Task: estimate the LAK on r²SCAN geometries result for GaAlAs2 (P-4m2) with Zn on 12.5% of the Ga sites (1.4×10²¹ cm⁻³) (ordered alloy, periodic array of neutral dopants, at the undoped r2SCAN lattice, no spin-orbit coupling) (remark: the same calculation in HSE06 missed its lab check).
Answer: BM shift (undoped host, RBA, same hole density p) 0.330 eV, Drude effective mass for an equal density of holes in the rigid bands of the undoped host 0.526 mₑ and unscreened plasmon energy of the undoped host at matched hole density in the rigid-band approximation (RBA) 1.89 eV

Task: estimate the LAK on r²SCAN geometries result for Cl-substituted Zn₂SnO₄ (P₄₁₂₂) (1.56% O-site substitution, [Cl] = 7.7×10²⁰ cm⁻³) (periodic array of neutral dopants, site beside 3 Zn and 1 Sn, at the undoped r2SCAN lattice, no spin-orbit coupling) (remark: the same calculation in HSE06 missed its lab check).
Answer: optical band gap widening of the undoped host with the same number of electrons in the rigid-band model 0.942 eV, optical effective mass of the undoped host in the rigid-band approximation at the same electron concentration 0.400 mₑ and unscreened ħω_p (undoped host, rigid bands, same electron concentration) 1.63 eV

Task: estimate the r2SCAN result for InGaZnO4 (R3m) with Hf on 4% of the Zn sites (4.9×10²⁰ cm⁻³) (crystal with Ga and Zn in separate layers, periodic array of neutral dopants, at the undoped r2SCAN lattice, no spin-orbit coupling) (remark: the same calculation in HSE06 missed its lab check).
Answer: optical band gap widening of the undoped host with the same number of electrons in the rigid-band model 1.141 eV, optical effective mass of the undoped host in the rigid-band approximation at the same electron concentration 0.415 mₑ and unscreened ħω_p (undoped host, rigid bands, same electron concentration) 1.81 eV

Q: What does TASK on r²SCAN geometries give for ZnTe (space group F-43m) doped with Br to 1.1×10²¹ cm⁻³ (6.25% substitution of Te) (ordered neutral dopants, r2SCAN+rVV10 lattice parameters of the pristine host, spin-orbit coupling neglected) (remark: the same calculation in HSE06 missed its lab check)?
A: The optical band gap widening of the undoped host with the same number of electrons in the rigid-band model is 0.683 eV, the optical effective mass of the undoped host in the rigid-band approximation at the same electron concentration is 0.304 mₑ and the unscreened ħω_p (undoped host, rigid bands, same electron concentration) is 2.25 eV.

Task: estimate the r2SCAN result for GaN:Ti (P63mc, [Ti] = 2.7×10²¹ cm⁻³, 6.25% of Ga sites) (periodic array of neutral dopants, undoped r2SCAN lattice, site symmetry m, no SOC) (remark: the same calculation in HSE06 missed its lab check; another form is close in energy, and other methods may prefer it; dopant states pin the Fermi level, so the carrier count is an estimate).
Answer: optical band gap widening of the undoped host with the same number of electrons in the rigid-band model 0.716 eV, optical effective mass of the undoped host in the rigid-band approximation at the same electron concentration 0.301 mₑ and unscreened ħω_p (undoped host, rigid bands, same electron concentration) 1.12 eV

Task: estimate the r2SCAN result for GaAlAs₂ (P-4m2) with a substitutional C concentration of 3.4×10²⁰/cm³ (1.56% of As lattice sites) (ordered-alloy model without spin-orbit coupling, periodic arrangement of neutral dopant atoms, undoped bulk r2SCAN cell dimensions) (remark: the same calculation in HSE06 missed its lab check).
Answer: BM shift (undoped host, RBA, same hole density p) 0.169 eV, Drude effective mass for an equal density of holes in the rigid bands of the undoped host 0.467 mₑ and unscreened plasmon energy of the undoped host at matched hole density in the rigid-band approximation (RBA) 1.00 eV

Q: What does TASK on r²SCAN geometries give for ZnSe (space group F-43m) doped with Br to 1.4×10²¹ cm⁻³ (6.25% substitution of Se) (neutral dopants on a regular lattice, r2SCAN cell of the dopant-free crystal, SOC off) (remark: the same calculation in HSE06 missed its lab check)?
A: The optical band gap widening of the undoped host with the same number of electrons in the rigid-band model is 1.339 eV, the optical effective mass of the undoped host in the rigid-band approximation at the same electron concentration is 0.431 mₑ and the unscreened ħω_p (undoped host, rigid bands, same electron concentration) is 2.10 eV.

Q: What does LAK on r²SCAN geometries give for cubic ZnS (F-43m) with Cl on 6.25% of the S sites (1.6×10²¹ cm⁻³) (periodic array of neutral dopants, at the undoped r2SCAN lattice, no spin-orbit coupling) (remark: the same calculation in HSE06 missed its lab check; the sampled k-points may miss some valleys)?
A: The optical band gap widening (undoped host, same electron concentration, jellium background) is 1.224 eV, the optical effective mass for the same electron doping modelled by a uniform neutralising background instead of dopants is 0.520 mₑ and the bare free-carrier plasmon energy of the impurity-free host with the same number of added electrons in jellium is 2.06 eV.

Task: estimate the HSE06 on r²SCAN geometries result for Zn-doped Ge (Fd-3m, 6.8×10²⁰ cm⁻³, 1.56 at.% substitutional Zn) (periodic dopants in charge state q = 0, undoped lattice parameters from r2SCAN, w/o SOC, CB edge taken as Ec(L)) (remark: this method missed its lab check).
Answer: optical band gap widening (undoped host, same hole concentration, jellium background) 0.837 eV, optical effective mass m*_opt of the dopant-free host with as many holes and a uniform neutralizing background 0.315 mₑ and bare plasma energy of the undoped host with the same number of holes in jellium 2.45 eV

Task: estimate the LAK on r²SCAN geometries result for Ga-site-doped GaSb (F-43m) with 5.5×10²⁰ Zn atoms per cm³ (3.12% of that sublattice) (ordered neutral dopants, r2SCAN+rVV10 lattice parameters of the pristine host, spin-orbit coupling neglected) (remark: the same calculation in HSE06 missed its lab check).
Answer: upward shift of the absorption onset energy 0.457 eV, hole conductivity effective mass 0.326 mₑ and bare plasma frequency ωp 1.52 eV